DFT results

A surface Al atom (bonded to 3 O, and to Cl of the adsorbate; 0.2 Å below the adsorbate-free surface's top heavy atom) beside intact adsorbed ZrCl4 on bare amorphous Al2O3 (coverage 0.90 per nm²) was studied in PBEsol ΔSCF on r2SCAN+rVV10 geometries (remark: its lab check passed, but had no case like this; one small patch, and a learned potential made the glass; at best metastable, as a reacted form is lower), where its core-level Al 2p3/2 binding-energy shift (relative to the substrate's own line) equals 0.06 eV.
Within r2SCAN ΔSCF on r2SCAN+rVV10 geometries, a surface Al atom (bonded to 3 N, and to C of the adsorbate; 1.8 Å below the adsorbate-free surface's top heavy atom) beside reacted ZnEt2 (split into C2H5Zn (on F) and C2H5 (on Al)) on F/AlN(0001) at θ = 0.75 F per surface Al (coverage 1.00 per nm²) (remark: its lab check passed, but had no case like this; the slab has an unscreened polarization field; the slab's own field lowers the top's lines by roughly 0.55 eV against the substrate's; other products may be lower) is found to have a core-level Al 2p3/2 binding-energy shift (relative to the substrate's own line) of 0.46 eV and an initial-state part of the Al 2p3/2 shift (relative to the substrate's own line) of 0.38 eV.